Calculated properties

PdF4(110) grown on InGaO3(0001) by r²SCAN+rVV10 → work of separation 1.70 J/m², shortest distance across 1.90 Å, interface dipole 1.69 eV
Pt in place of Mo at the interface of MoSi2(001) on Si(110), 0.8×10¹⁴ per cm² by r²SCAN (remark: the contact is strongly strained; an idealized interface; this method failed its lab check) → segregation energy (from the interior of MoSi2) -1.04 eV
Mo2GaC(0001) grown on PrCd(111) by r²SCAN+rVV10 → work of separation 3.17 J/m², shortest distance across 2.88 Å, contact potential 0.97 eV
interface between LaS and β-Ga2O3(001) by r²SCAN with HSE06 band edges (remark: this method failed its lab check) → electron barrier 0.00 eV, hole barrier 4.19 eV
BiAl0.75Sc0.25O3/PbTiO3 heterostructure, strained to BiAl0.75Sc0.25O3 (001) by a dielectric-dependent hybrid + SOC (remark: this method failed a lab check: barrier for electrons) → electron barrier from the first layer into the second -0.575 eV
4H-SiC–Ti0.5Y0.5O1.27N0.32 interface by r²SCAN with hybrid band edges (remark: a learned potential made the glass) → hole barrier 1.49 eV
PbSe(110) covered by Mg2PN3(100) by r²SCAN+rVV10 with HSE06 band edges → valence offset (film less substrate) -0.88 eV
interface between HfRh and ZnO(0001) by r²SCAN with HSE06 band edges (remark: this method failed its lab check) → electron barrier -0.97 eV, hole barrier 3.47 eV